crystal & symmetry & system & theory & remark & V/N [Å^3/atom] \\
\hline
TiCoSi & P-62m & - & MACE-MPA-0 (machine-learned potential) & - & 12.9 \\
tetragonal V$_{5}$W$_{2}$Cr & I4/mmm, no. 139 & - & r2SCAN & - & 13.6 \\
tetragonal BeFe$_{2}$Si & P4/mmm, no. 123 & - & HSE06 & doubtful: it relaxed to a cell whose proportions differ from the given one's by over 8% & 11.2 \\
PdNi4Cu4In3 & P3m1 & at 6 GPa & PET-OMat-S (machine-learned potential) & - & 13.4 \\
cubic Co$_{4}$CuSe$_{8}$ & F$\bar{4}$3m, no. 216 & (111) in-plane biaxial strain of +0.5% & PBEsol & - & 18.0 \\
BiNiO3 & R3c & -1% uniaxial strain along [0001] & GAM & - & 12.2 \\
CsBrF2 & R-3m & - & HSE06 & - & 32.1 \\
tetragonal Mn$_{2}$IrCo$_{2}$PdGa$_{2}$ & P4mm, no. 99 & - & MACE-MPA-0 (machine-learned potential) & - & 13.3 \\